DFT results

Within GGA-PBEsol, the (0 1 0) surface of NiVTe4 (P21/m) (3.6 Å thick layer) is found to have a mean distance to the nearest neighbour of 2.469 Å, a distance between the film's outermost nuclei of 2.744 Å and a shortest distance between two atoms of 2.442 Å.
Within DFT-LDA, the (11-20) surface of Cd2STe (P3m1) (6.5 Å thick layer) is found to have a mean distance to the nearest neighbour of 2.529 Å, a distance between the film's outermost nuclei of 4.977 Å and a shortest distance between two atoms of 2.431 Å.
The (001) surface of HfZr2N3 (I4/mmm) (6.8 Å film) was studied in GGA-PBEsol, where its mean distance to the nearest neighbour equals 2.207 Å, its distance between the film's outermost nuclei equals 4.657 Å and its shortest distance between two atoms equals 2.141 Å.
The (11-20) surface of InAlSb2 (P3m1) (8.9 Å film) was studied in r²SCAN, where its mean distance to the nearest neighbour equals 2.702 Å, its distance between the film's outermost nuclei equals 7.532 Å and its shortest distance between two atoms equals 2.641 Å.
Within GGA-PBE, the (101) surface of RuNiSi4 (P4/mmm) (9.6 Å film) is found to have a mean distance to the nearest neighbour of 2.352 Å, a distance between the film's outermost nuclei of 7.769 Å and a shortest distance between two atoms of 2.301 Å.
A (10-10)-oriented slab of molybdenum phosphide (MoP) (~14 Å thick, outermost P replaced by As) was studied in GGA-PBE, where its mean distance to the nearest neighbour equals 2.420 Å, its height between the outermost atoms equals 13.53 Å and its distance from a replaced site to the nearest atom of the rest of the film equals 2.639 Å.
The (11-20) surface of wurtzite InN (P63mc) (3.5 Å film) was studied in DFT-LDA, where its mean distance to the nearest neighbour equals 2.029 Å, its distance between the film's outermost nuclei equals 1.793 Å and its shortest distance between two atoms equals 2.029 Å.
A 2D slab of SiGe5P6 was studied in GGA-PBE, where its mean distance to the nearest neighbour equals 2.341 Å, its height between the outermost atoms equals 4.904 Å, its lattice constant a equals 3.630 Å, its lattice constant b equals 21.33 Å, its mean distance from Ge to its 4 nearest neighbours equals 2.394 Å and its mean distance from Si to its 4 nearest neighbours equals 2.326 Å.
Within GGA-PBE, the (100) surface of TiIrSi2 (Pmn21) (5.9 Å film) is found to have a mean distance to the nearest neighbour of 2.473 Å, a distance between the film's outermost nuclei of 4.207 Å and a shortest distance between two atoms of 2.360 Å.
The (11-20) surface of CdZn2O3 (P3m1) (5.1 Å thick layer) was studied in GGA-PBE, where its mean distance to the nearest neighbour equals 1.951 Å, its distance between the film's outermost nuclei equals 3.717 Å and its shortest distance between two atoms equals 1.873 Å.
Within GGA-PBEsol, the (11-20) surface of Si3CGe2 (P3m1) (5.5 Å thick layer) is found to have a mean distance to the nearest neighbour of 2.156 Å, a distance between the film's outermost nuclei of 4.750 Å and a shortest distance between two atoms of 1.828 Å.
The (11-20) surface of Nb2CN (P3m1) (9.8 Å thick layer) was studied in GGA-PBEsol, where its mean distance to the nearest neighbour equals 2.005 Å, its distance between the film's outermost nuclei equals 8.207 Å and its shortest distance between two atoms equals 1.959 Å.